Computed values

## the aqueous cleavage of the Si-O bond of SiF3-OSiF3 (a cluster model of SiO2) by water (helped by H3PO4), 3 further explicit waters, etchant at 1 mol/L, associative path
ωB97M-V/C-PCM//B3LYP-D4 results
remark: this method missed its lab check; the change with temperature is unreliable
log10 of the Eyring rate per bond in s⁻¹ (80 °C, 1 mol/L of etchant): 5.3
log10 of the Eyring rate per bond in s⁻¹ (160 °C, 1 mol/L of etchant): 4.9

## the aqueous cleavage of the Si-F bond of Si(OH)3-F by OH⁻, 2 further explicit waters, etchant at 1 mol/L, associative path
r2SCAN-D4/SMD//B3LYP-D4 results
remark: this method missed its lab check; the change with temperature is unreliable
log10 of the Eyring rate per bond in s⁻¹ (80 °C, 1 mol/L of etchant): 5.9

## the aqueous cleavage of the Si-O bond of Si(OH)2F-OSi(OH)3 (a cluster model of SiO2) by F⁻, no further explicit waters, etchant at 1 mol/L, associative path
DLPNO-CCSD(T)/CBS//B3LYP-D4 plus ωB97M-V/SMD solvation results
remark: this method missed its lab check; the change with temperature is unreliable; with so few waters the barrier may be far off
log10 of the Eyring rate per bond in s⁻¹ (80 °C, 1 mol/L of etchant): 3.0

## neutral Si–N hydrolysis of Si(NH2)3-NH2 (Si3N4 cluster model) in water, associative route in pure H₂O, 2 explicit waters in addition to the reactants
DLPNO-CCSD(T)/CBS//B3LYP-D4 plus ωB97M-V/SMD solvation results
remark: this method missed its lab check; the change with temperature is unreliable; ωB97M-V's Si-N barriers are far below those from measured etch rates
log10 of the Eyring rate per bond in s⁻¹ (80 °C, in pure water): -1.7
log10 of the Eyring rate per bond in s⁻¹ (160 °C, in pure water): -0.5